Within rev-vdW-DF2//r²SCAN+rVV10, tricarbonyl(trimethylenemethane)ruthenium adsorbed on a full inhibitor layer of aniline (bound by aniline → C6H6N* + ½ H2; 2.0 per nm²) on clean (110) facet of W (1.48 nm² cell) (remark: not checked against measurements; the adsorbed molecule has taken so much charge that it has all but reacted) is found to have an E_ads of the molecule (negative = bound) of -4.49 eV. Within ωB97M-V//r²SCAN+rVV10, MoO2Cl2 adsorbed on a full inhibitor layer of butylamine (bound by BuNH2 + OH* → C4H10N* + H2O; 3.6 per nm²) on a-Al₂O₃ (7.2 OH/nm²) (1.11 nm² cell) (remark: not checked against measurements; one patch of a glass that a learned potential made; the slab has a lower form) is found to have an E_ads of the molecule (negative = bound) of -1.02 eV. Tetrakis(ethylmethylamido)hafnium adsorbed on amorphous Si₂N₂O slab bearing NH₂ (1.7 nm⁻²), OH (3.4 nm⁻²) and NH (3.4 nm⁻²) (1.18 nm² cell) was studied in optB88-vdW//r²SCAN+rVV10 (remark: not checked against measurements; crowded by its periodic images; one patch of a glass that a learned potential made; the slab has a lower form), where its E_ads of the molecule (negative = bound) equals -1.58 eV. Within r²SCAN+rVV10, H2 adsorbed on Ru(dmbd)(CO)₂* on a-TiO₂ (4.1 OH per nm²), formed via Ru(dmbd)(CO)₃ → Ru(dmbd)(CO)₂* + CO (1.46 nm² cell) (remark: not checked against measurements; one patch of a glass that a learned potential made) is found to have an E_ads of the molecule (negative = bound) of -0.25 eV. Within r²SCAN+rVV10, HfCl4 adsorbed on a full inhibitor layer of bis(dimethylamino)dimethylsilane (bound by SiMe2(NMe2)2 → SiC4H12N* + C2H6N*; 1.3 per nm²) on pristine C54-TiSi₂(001) (1.57 nm² cell) (remark: not checked against measurements; it binds more strongly between the inhibitors; the slab has a lower form) is found to have an E_ads of the molecule (negative = bound) of -0.46 eV. Tetrakis(dimethylamido)hafnium adsorbed on 0.25 ML O(hcp)/Ru(0001) in the (2×2) phase (1.01 nm² cell) was studied in r²SCAN+rVV10 (remark: not checked against measurements; crowded by its periodic images), where its E_ads of the molecule (negative = bound) equals -3.22 eV. HfCl4 adsorbed on methyl-terminated amorphous SiO₂ with residual OH (2.8 Si-CH₃ and 1.4 OH per nm²), a model of SiOCH (1.45 nm² cell) was studied in ωB97M-V//r²SCAN+rVV10 (remark: not checked against measurements; one patch of a glass that a learned potential made; the slab may have a lower form), where its E_ads of the molecule (negative = bound) equals -1.10 eV. MoCl5 adsorbed on a full inhibitor layer of butanethiol (bound by BuSH → C4H9S* + H*; 0.8 per nm²) on unpassivated a-HfO₂ slab without adsorbates (1.19 nm² cell) was studied in HSE06-D3(BJ)//r²SCAN+rVV10 (remark: not checked against measurements; includes a rearrangement of the surface; one patch of a glass that a learned potential made), where its E_ads of the molecule (negative = bound) equals -2.94 eV. Bis(ethylcyclopentadienyl)ruthenium adsorbed on a full inhibitor layer of hexanethiol (bound by HexSH → C6H13S* + ½ H2; 5.6 per nm²), less one molecule per cell, on bare TiN(100) slab (1.78 nm² cell) was studied in optB88-vdW//r²SCAN+rVV10 (remark: not checked against measurements), where its E_ads of the molecule (negative = bound) equals -0.89 eV. Bis(ethylcyclopentadienyl)ruthenium adsorbed on a full inhibitor layer of pyrrole (bound by pyrrole → C4H4N* + ½ H2; 4.0 per nm²) on clean (111) facet of Cu (1.48 nm² cell) was studied in optB88-vdW//r²SCAN+rVV10 (remark: not checked against measurements), where its E_ads of the molecule (negative = bound) equals -1.24 eV. Within rev-vdW-DF2//r²SCAN+rVV10, bis(cyclopentadienyl)ruthenium adsorbed on a full inhibitor layer of acetic acid (bound by AcOH + NH2* → C2H3O2* + NH3; 4.3 per nm²) on amorphous Si₃N₄ surface with 4.3 NH₂ nm⁻² and 4.3 NH nm⁻² (1.16 nm² cell) (remark: not checked against measurements; one patch of a glass that a learned potential made; the slab has a lower form) is found to have an E_ads of the molecule (negative = bound) of -0.67 eV. Tetrakis(dimethylamido)hafnium adsorbed on a full inhibitor layer of bis(dimethylamino)dimethylsilane (bound by SiMe2(NMe2)2 + H* → SiC4H12N* + C2H7N; 1.4 per nm²), less one molecule per cell, on Cu₂O(100) surface bearing 5.6 bridging OH groups per nm², representing the native oxide of copper (1.43 nm² cell) was studied in HSE06-D3(BJ)//r²SCAN+rVV10 (remark: not checked against measurements), where its E_ads of the molecule (negative = bound) equals -1.64 eV.